Calculated properties

a short-circuited TiN(111)/Hf0.5Zr0.5O2(001)/TiN(111) capacitor with a polar Pca2_1 film and Ti-terminated electrodes (8 cation planes across the film, ordered alloy, misfit taken up by straining the rock-salt TiN, abrupt single-domain approximation, P measured from cubic fluorite, 1/6 O inserted per terminal cation at the top interface, upward polarization) was studied in PBEsol with a finer k-mesh on r2SCAN+rVV10 geometries (remark: the same calculation in HSE06 missed its lab check; sensitive to spin), where its Φ_n (P pointing toward the interface) equals 0.62 eV.

the short-circuited TiN(111)/wz-Al0.67Sc0.33N(0001)/TiN(111) heterostructure with each electrode terminated by its Ti plane (8 cation planes thick, ordered alloy with zigzag chains of the rarer cation, rock-salt TiN strained to fit the film, abrupt single-domain model, with 1 N removed and 1 O added for each outermost cation at its top interface, polarized away from the top interface) was studied in PBEsol with a finer k-mesh on r2SCAN+rVV10 geometries (remark: the same calculation in HSE06 missed its lab check; the electrode is strained by up to 5.6%), where its electron barrier height for polarization directed away from the interface equals 0.84 eV, its Φ_n (P pointing toward the interface) equals 1.50 eV, its hole Schottky barrier height with polarization pointing away from the interface equals 2.08 eV and its φ_Bp at the interface where P points from the film into the electrode equals 1.42 eV.

Within PBEsol on r2SCAN+rVV10 geometries, a shorted capacitor of polar (Pca21) ZrO2 (001) between Ti-ended TiN(111) electrodes (8 cation planes thick, rock-salt TiN strained to fit the film, abrupt single-domain model, polarization counted from cubic fluorite, with 1/2 O removed for each outermost cation at its top interface, polarized away from the top interface) (remark: the same calculation in HSE06 missed its lab check) is found to have an electron barrier height for polarization directed away from the interface of 0.69 eV, a Φ_n (P pointing toward the interface) of 0.54 eV, a hole Schottky barrier height with polarization pointing away from the interface of 3.19 eV and a φ_Bp at the interface where P points from the film into the electrode of 3.34 eV.